Computed values

Q: What does r²SCAN+rVV10 on rescaled r²SCAN geometries give for a B interstitial in dititanium nitride (P42/mnm, no. 136) (under 1 bar each of B2H6 and H2, if no compound forms) (remark: not checked against measurements; beyond the dilute limit, so only a formal value)?
A: The log10 of the boron solubility (atoms per host atom) at 100 °C is -0.1, the log10 of the boron solubility (atoms per host atom) at 400 °C is 2.5 and the log10 of the boron solubility (atoms per host atom) at 800 °C is 3.8.